| formula | symmetry | case | functional | remark | result |
|---|---|---|---|---|---|
| CaIr2SiPb | I4mm | on the lattice of CaIr2SiGe | HSE | - | density of states within about 0.2 eV of the Fermi level 0.208 states/eV per atom |
| orthorhombic OsB2 | Pmmn | -2% biaxial strain in the (001) plane | WC | - | density of states within about 0.2 eV of the Fermi level 0.195 states/eV per atom |
| Cd2Hg2SeTe3 | P3m1 | - | Stillinger-Weber (force field) | - | shear modulus (Hill average) 18.23 GPa; Young's modulus (Hill average) 48.11 GPa; elastic constant C11 70.55 GPa; elastic constant C12 33.73 GPa; elastic constant C13 29.76 GPa; elastic constant C33 73.20 GPa |
| Na2Bi2O2SSe | P4mm | - | rVV10 | without LO-TO splitting | top optical phonon 417 cm-1 |
| LuIr4Au | F-43m | - | optB86b-vdW+SOC | - | density of states within about 0.2 eV of the Fermi level 1.065 states/eV per atom |
| In2BP3 | I-4m2 | -1.2% biaxial strain in the (001) plane | PET-OMAD-S (machine-learned potential) | - | energy relative to the unstrained cell 2.348 meV/atom; mean in-plane stress, positive in tension -1.590 GPa |
| TiZrS3Se | Cm | - | rVV10 | - | volume 22.1 Å³/atom |
| Zn2GeSiN4 | I-4 | -3% biaxial strain in the (001) plane, other dimensions held | PET-MAD-S 1.6 (machine-learned potential) | - | energy relative to the unstrained cell 27.54 meV/atom; mean in-plane stress, positive in tension -14.62 GPa |
| Li2PtO3 | C2/m | at 15 GPa | SevenNet-l3i5 (machine-learned potential) | - | volume 8.6 Å³/atom |
| RuAl | P4mm | on the lattice of AgAl | HSEsol+SOC | doubtful: a control may not isolate what it is meant to, or may not be quite as described | density of states within about 0.2 eV of the Fermi level 0.501 states/eV per atom |
| BaRh2Sn | R-3m | +1.5% uniaxial strain along [0001], other dimensions held | r²SCAN | - | mean distance to the nearest neighbour 2.798 Å; shortest distance from Ba to its first shell of neighbours 3.195 Å; longest distance from Ba to its first shell of neighbours 3.195 Å |
| CdI2-type ZrTe2 | - | - | LDA | - | lowest optical phonon at the zone centre (negative if imaginary) 103.6 cm⁻¹ |
| Ba2LaAsO6 | C2/m | - | r²SCAN+D3(BJ)-ATM | - | lowest optical phonon at the zone centre (negative if imaginary) 66.42 cm⁻¹; mean electronic relative permittivity 4.194; long-wavelength refractive index (mean over directions) 2.048 |
| K2AuH | R-3m | - | MS1 | - | calculated smallest direct gap 2.673 eV |
| ZrSi2CGe2 | Imm2 | - | r²SCAN+rVV10 | doubtful | density of states within about 0.2 eV of the Fermi level 0.338 states/eV per atom |
| Sc2TaPt3 | Immm | - | HISS | - | volume 18.1 Å³/atom |